Calculated properties

* ZrWSi (Ima2, no. 46), (010) slab, 9.4 Å thick film: PBEsol theoretical band gap 0.00 eV
* Ta6Ni16Si7 (Fm-3m, no. 225), Ge_{Si} (site 1 of 2), site fraction 1/7: LDA (remark: doubtful: it includes the strain energy of another functional's geometry) substitutional energy 1.18 eV